DFT results

At the DFT (r2SCAN) level, BiPt2Sm3Y2 (No. 121) shows a mean atomic volume of 27 Å^3/atom.

According to DFT (r2SCAN), Sc6RuSb2 (P-62m) has a mean atomic volume of 22 Å^3/atom.